DFT-r2SCAN predicts that aluminum- and yttrium-doped Pca2_1 Hf0.5Zr0.5O2 with the two dopants on 6.25% and 6.25% of the cation sites respectively and 3.12% of the O sites vacant for charge compensation (σ = 0, Hf14Zr14Al2Y2O62 SQS (one configuration), monodomain, direction 1 = longest axis, direction 3 = +P defined from the fluorite structure) (remark: not checked against measurements) has an elastic modulus C11 of 315 GPa, an elastic modulus C22 of 378 GPa, an elastic modulus C33 of 371 GPa, an elastic modulus C23 of 130 GPa, an elastic modulus C13 of 107 GPa and an elastic modulus C12 of 136 GPa.
DFT (LDA) predicts that a SrTiO3–SrSnO3 perovskite superlattice with (001) orientation (1 and 1 cation planes in turn, stress-free, space group P1, pseudocubic axes a ≤ b, single domain at 0 K and fixed strain) (remark: the same calculation in r2SCAN+rVV10 missed its lab check; a very soft mode makes the permittivity uncertain normal to the layers; functionals disagree on how polar it is; the cell is polar, so this may be a frozen ferroelectric's response; its symmetry isn't settled; omits the quantum motion that keeps real SrTiO3 non-polar) has a smallest principal component of the static permittivity tensor of 28.4, a median eigenvalue of the static permittivity tensor εs of 311 and a max. principal static k-value of 950.
PBEsol + Landauer transport predicts that the fcc Cu(111) / Pnma Ru2Si(010) junction (stacking from bottom to top, 20:3 coincidence cell, strain ≤ 1.8%, close-packed rows rotated by 2° from one crystal to the next) (remark: the same calculation in r2SCAN missed its lab check on sharp joins of pure metals; an idealized interface) has a specific resistance (resistance × area) of 1.21 fΩ m², an electron reflection coefficient R (mean), bottom Cu side incidence of 61.1 %, a mean electron reflection probability for incidence from the upper Ru2Si of 43.3 % and a Landauer conductance per unit area of 0.4330 ×10¹⁵ S/m².
HSE06 ΔSCF on r2SCAN+rVV10 geometries gives a W atom (bonded to 6 C) of intact adsorbed W(CO)6 on hydroxylated monoclinic HfO2(-111) surface (2.3 terminal OH/nm², 2.3 bridging OH/nm²) (0.76 nm⁻² coverage) (remark: its lab check passed, but had no case like this; its calibration, in a metal, may not carry over; a bond of the surface opens; less sure for a transition metal in a compound) a BE(W 4f7/2) relative to E_vac of the surface prior to adsorption (single-line experimental calibration) of 36.57 eV.
r2SCAN+rVV10 + harmonic transition-state theory on rescaled rev-vdW-DF2 geometries and vibrations predicts that outward migration of atomic boron at the silicon-terminated (111) surface of CoSi2 (boron at 2.0 atoms per nm², moving from its lowest energy minimum at depths of 2.58 to 5.16 Å to its lowest at depths up to 2.58 Å) (remark: not checked against measurements; the thin clean slab is slightly more stable with its upper planes slid) has a base-10 logarithm of the rate constant in s⁻¹ at 200 °C of 8.0, a base-10 logarithm of the rate constant in s⁻¹ at 300 °C of 8.9 and a base-10 logarithm of the rate constant in s⁻¹ at 400 °C of 9.6.
HSE06 on r2SCAN geometries gives a single K impurity atom in glassy SiO2 with 1 OH group to 6 Si (defect charge +1, ensemble average over cells) (remark: not checked against measurements; the glass is a bond-switching model) an energy barrier to migrate 10 Å from the most stable site of 0.89 eV.
ωB97M-V without VV10//ωB97X-D3(BJ) gives gaseous SnH(NH2)2 (name: diamidohydridotin) (remark: not checked against measurements) a mean static electronic polarizability ⟨α⟩ of 9.98 Å^3.
harmonic transition-state theory on RPBE//rev-vdW-DF2 gives the surface step cyclo[CH(SiCl3)CHCHCHCH]* → (Cp)* + SiCl3* on the Si-terminated C54-TiSi2(111) surface (remark: the surface itself rearranges; a lower path, on which other bonds change too, may exist) a log10 of the reverse rate coefficient in s⁻¹ per surface site at 300 °C, for unit coverages of the reacting species of -4.3.
r2SCAN+rVV10 gives a single rhodium adatom on two pseudomorphic layers of Co on Rh(111) (remark: this method missed its lab check on metal adatoms; it's partly embedded in the top layer; the added element's arrangement is assumed) an atomic adsorption energy with respect to the isolated atom (negative means binding) of -5.321 eV.
DFT-HSE06 gives the H interstitial neighboring a C substitutional on N (H(i)–C(N)) in AlN (lowest-energy configuration for each charge state) (remark: not checked against measurements) a (1+/0) level relative to the valence band maximum of 0.50 eV, a dε(+1/0)/dP, referenced to the VBM of -5 meV/GPa and a pressure dependence of the (+1/0) level depth below EC, d(EC − ET)/dP of 48 meV/GPa.
scalar-relativistic MP2 gives an isolated pair of neutral C and As atoms (lowest electronic state found, relative to the separate atoms) (remark: not checked against measurements) a potential energy of interaction with the atoms 0.9 Å apart of 52.48 eV, a potential energy of interaction with the atoms 1 Å apart of 30.46 eV, a potential energy of interaction with the atoms 1.1 Å apart of 16.04 eV, a potential energy of interaction with the atoms 1.2 Å apart of 6.889 eV, a potential energy of interaction with the atoms 1.3 Å apart of 1.369 eV and a potential energy of interaction with the atoms 1.4 Å apart of -1.636 eV.
DFT-PBEsol predicts that HfO2 (polar orthorhombic Pca2₁) doped with Sm on 6.25% of the cation sublattice and charge-balanced by vacancies on 1.56% of O sites (zero external stress, single Hf30Sm2O63 SQS cell, concerted ferroelectric switching via tetragonal geometry) (remark: the same calculation in r2SCAN+rVV10 missed its lab check; the tetragonal structure is distorted; real films switch at far lower fields) has a forward-switching intrinsic Ec, from the steepest gradient of the energy–polarization path of 15.2 MV/cm and a homogeneous-switching coercive field from the path's steepest slope, backward of 10.8 MV/cm.
ωB97M-V/C-PCM//B3LYP-D4 gives the cleavage of the Ga–O bond by H3PO4 in water for the Ga(OH)F(H2O)-OGa(OH)2(H2O) cluster model of Ga2O3 (3 added explicit waters, c(etchant) = 1 mol/L, via initial addition of the new group to the metal) (remark: this method missed its lab check; includes the metal's uptake of water; the metal may hold too few waters; forms with a further bridge, which can be much lower, were left out) a Gibbs free energy of association of the separated reactants into the reactant complex at 25 °C of 9.6 kJ/mol, a ΔG_TS1 referenced to the separate reactants (Ga–O bond making and H transfer, T = 25 °C) of 19.1 kJ/mol, a Gibbs energy with respect to the infinitely separated reactants of the intermediate with the bond intact and a new group other than water coordinated to the metal at 25 °C of -60.1 kJ/mol, a free energy of the second transition state (Ga–O bond breaking) relative to the isolated reactants at 25 °C of -4.2 kJ/mol and a Gibbs energy ΔG of the post-reactive complex relative to the reactants at infinite separation (25 °C) of -5.5 kJ/mol.
ωB97X-D3(BJ) predicts that gaseous GeH(NH2)⁺ (doublet, cation of: amidohydridogermanium) has a q_Hirshfeld(Ge) of 0.78 e, a Hirshfeld charge on the terminal H atom bonded to the central Ge of 0.07 e, a q_Hirshfeld(NH2 ligand) of 0.15 e, a Ge Hirshfeld spin population of 0.76, a Hirshfeld spin population of the monatomic H ligand on the central Ge of 0.17 and a Hirshfeld spin population of the amido group of 0.07.
DFT-r2SCAN predicts that an In atom (neighbours O at 2.09, 2.10, 2.12, 2.15 and 2.20 Å; nearest metal Zn at 2.87 Å; 2.54 Å from the defect) at interstitial H (charge 0; as H on metal; nearest metals Zn at 2.2 Å, In at 2.5 Å, In at 2.6 Å, In at 2.9 Å and Zn at 3.0 Å) in amorphous In-Zn oxide (In:Zn = 1:2) (remark: a learned potential made the glass; the structure isn't a minimum in HSE06; this form is never the stable one in HSE06) has a Ns↑ − Ns↓ in the atom's PAW sphere of -0.004 electrons, an α minus β p-electron population in the atom's PAW sphere of -0.004 electrons and a d contribution to the atomic spin moment inside the PAW sphere of 0.002 electrons.
DD-RSH-CAM predicts that the N interstitial (N(i)) in wurtzite CdSe (P63mc, No. 186) (remark: a lower state may be missing; spin-orbit coupling matters here, and is left out; a charge may not be stable; this method missed its lab check) has a (2+/1+) level relative to the valence band maximum of 0.16 eV, a (2+/1+) level's depth below the conduction band minimum of 1.94 eV, a (0/1-) level relative to the valence band maximum of 2.01 eV and a (0/1-) level's depth below the conduction band minimum of 0.09 eV.
ωB97M-V//ωB97X-D3(BJ) gives the reaction TiF3Cl(g) → TiF2Cl(g) + F(g) (remark: not checked against measurements) a bond strength (BDE, 0 K) of 5.43 eV.
RPBE predicts that the Si adatom on Mo/Si-terminated A15 Mo3Si(100) (unreconstructed surface, lowest-energy termination) (remark: not checked against measurements) has an E_f^eff at 300 °C (relative to stoichiometric bulk) of 0.66 eV.
RPBE gives diffusion of the Cu vacancy along the (112)[1-10] symmetric tilt grain boundary in θ-CuAl2 (remark: not checked against measurements) an Em along [1-10] of 1.21 eV, an Em along [11-1] of 1.21 eV, a lowest-direction migration energy relative to bulk of 0.55 eV and a migration barrier in the easiest direction minus the bulk's, plus the segregation energy of -0.14 eV.
LAK on r2SCAN geometries predicts that a Ga atom (bonded to 5 O; 3.77 Å from the defect) at an O vacancy holding one H (charge -1; as H on metal; the missing O was bonded to 2 In, 1 Ga and 1 Zn; nearest metals In at 2.0 Å, In at 2.2 Å, Ga at 2.2 Å, Zn at 2.3 Å and Ga at 3.5 Å) in amorphous phase of In-Ga-Zn-O with 1:3:2 cation stoichiometry (remark: such values missed their lab check; a learned potential made the glass; metals trap two of the electrons, and in HSE06 such forms are almost never as stable as charge +1) has a C_Q (e²qQ/h) of ⁷¹Ga of 22.9 MHz.
ωB97M-V//ωB97X-D3(BJ) gives the gas-phase dissociation PH2Me → PH2 + CH3 (remark: not checked against measurements) a bond strength (BDE, 0 K) of 3.06 eV.
DFT-r2SCAN predicts that an O atom (bonded to 2 Ga and 1 Zn; 2.67 Å from the defect) at an O vacancy (charge +2; the missing O was bonded to 2 In and 1 Zn; nearest metals Zn at 2.8 Å, In at 2.9 Å, Zn at 3.2 Å, In at 3.3 Å and Ga at 3.6 Å) in amorphous InGaZnO4 with a low mass density of 5.53 g cm⁻³ (remark: such values missed their lab check; a learned potential made the glass) has a NQCC C_Q for ¹⁷O of 4.92 MHz and an asymmetry parameter η of the electric field gradient tensor of 0.28.
r2SCAN-D4//ωB97X-D3(BJ) predicts that the gas-phase dissociation MeCH=NH → CH3CNH + H (parent molecule: ethanimine) (remark: not checked against measurements) has a bond strength (BDE, 0 K) of 3.84 eV.
HSE06 on r2SCAN geometries gives an O atom (bonded to 1 In and 2 Ga; 3.89 Å from the defect) at interstitial H (charge +1; as a hydroxyl; nearest metals Zn at 2.5 Å, Zn at 2.5 Å, In at 2.5 Å, Ga at 2.8 Å and Ga at 2.8 Å) in amorphous phase of In-Ga-Zn-O with 4:2:3 cation stoichiometry (remark: such values missed their lab check; a learned potential made the glass) a NQCC C_Q for ¹⁷O of 4.77 MHz.
DFT-HSE06 predicts that interstitial H next to interstitial H in wurtzite GaN (P63mc) (in its lowest form at each charge) (remark: not checked against measurements) has an algebraically smallest eigenvalue of Pij, the elastic dipole tensor, in the 0 charge state (positive if the crystal expands) of 5.0 eV, an intermediate principal elastic dipole component, charge 0 (sign convention: positive = expansive) of 6.6 eV and a largest principal value of the elastic dipole tensor in charge state 0 (positive for lattice expansion) of 6.6 eV.
DFT-HSE06 gives interstitial Fe in 4H-SiC (P63mc) (in its lowest form at each charge) (remark: not checked against measurements) a (2+/1+) level relative to the valence band maximum of 0.93 eV, a dε(+2/+1)/dP, referenced to the VBM of 27 meV/GPa and a pressure dependence of the (+2/+1) level depth below EC, d(EC − ET)/dP of -24 meV/GPa.
r2SCAN+rVV10 gives the reaction Hf(NMe2)4 → C8H23HfN4* + H* (by C-H scission; Hf(NMe2)4 = tetrakis(dimethylamido)hafnium) at a full inhibitor layer of butanethiol (bound by BuSH → C4H9S* + ½ H2; 5.6 per nm²), less one molecule per cell, on bare Cu(110) surface (simulation cell cross-section 1.08 nm²) (remark: the inhibitors move aside, over an unknown barrier) a Bader atomic charge of the Cu atom taking part in the reaction, at the transition state of 0.12 e, a Bader atomic charge of the C atom taking part in the reaction, at the transition state of 0.53 e and a Bader atomic charge of the H atom taking part in the reaction, at the transition state of -0.25 e.
PBEsol + Boltzmann transport gives NiSi(010) (MnP structure type) covered by a thin melt-quenched TiN overlayer (44 atoms/nm² layer, averaged over 2 samples, 114 Å² surface cell) (remark: the same calculation in r2SCAN missed its lab check on pure metals; a learned potential made the layer; so thin a layer can crystallize, which makes the result depend on the cell; a lower electronic state was found but not used) a diffusivity of surface scattering, 1 - p (0 if perfectly specular) of 0.915, an excess resistivity × film thickness per surface, thick-film limit, mean over current directions of 19.90 μΩ cm nm, a surface-scattering contribution to the resistivity–thickness product per surface, thick-film limit, current along [100] of 15.44 μΩ cm nm and a surface-scattering contribution to the resistivity–thickness product per surface, thick-film limit, current along [001] of 24.36 μΩ cm nm.
r2SCAN on r2SCAN+rVV10 geometries gives reacted HCHO (turned into CH4NO (with NH2 from the slab, on Si)) on NH2- and NH-covered beta-phase Si3N4(0001) (6.0 and 6.0 per nm², respectively) (0.67 nm⁻² coverage) (remark: other products may be lower) a change in the vacuum energy level from the adsorbate-free to the adsorbate-covered surface of 0.26 eV.
PBEsol + Kubo-Greenwood predicts that randomly placed C atoms on N sites in cubic TiN (Fm-3m, No. 225) (c = 12.0/100 per lattice site, or 24% relative to N sites only, static ions, directional average) (remark: not checked against measurements) has a ρ0 of 7.2 micro-ohm cm and a residual resistivity per unit defect concentration of 0.60 μΩ cm per % of sites.
B3LYP-D4/C-PCM with no outer waters predicts that [CdF3(OH)]²⁻(aq) (T-4 geometry, singlet spin state) has a r(O–H) for the most positive H of 0.969 angstrom, a zero-point energy (ZPE) of 37.7 kJ/mol and a number of atoms directly bonded to the cadmium atom of 4.
PBE0-D3(BJ) gives the gas-phase reaction Rh(C5Me5)(chd) → Rh(C5Me5) + chd (chd: 1,3-cyclohexadiene) (remark: not checked against measurements) a DH_298 (bond dissociation enthalpy) of 342.1 kJ/mol and an entropy of reaction, ΔS_rxn (T = 298 K, P = 1 bar) of 201 J/(mol K).